GGA-PBEsol run on Heusler MnCo₂Si, at 2.5 GPa finished: magnetic moment = 1.25 μ_B/atom; vs observed: MnCo2Si (Fm-3m) at ambient pressure: saturation moment per atom 1.27 μB
GGA-PBE run on Co₂PtAl (Pmmm), -0.8% biaxial strain in the (100) plane finished: magnetic moment = 0.64 μ_B/atom
GGA-PBE run on ZrV₂Cu₄Si₆ (I4/mmm) finished: magnetic moment = 0.00 μ_B/atom
RPBE run on strontium nickel molybdate (Fm-3m) finished: magnetic moment = 0.20 μ_B/atom